Calculated properties

NiAl(110) with a mixed Al/Ni surface termination, covered by an acac adlayer, 0.94 nm² cell, acac: acetylacetonate; RPBE//rev-vdW-DF2 (remark: not checked against measurements); ΔEf per adsorbate at θ = 1.1 nm⁻² (ref. CH4(g), H2O(g), H2(g)) 5.82 eV; ΔEf per adsorbate at θ = 2.1 nm⁻² (ref. CH4(g), H2O(g), H2(g)) 5.94 eV; ΔEf per adsorbate at θ = 3.2 nm⁻² (ref. CH4(g), H2O(g), H2(g)) 6.37 eV; ΔEf per adsorbate at θ = 4.3 nm⁻² (ref. CH4(g), H2O(g), H2(g)) 7.27 eV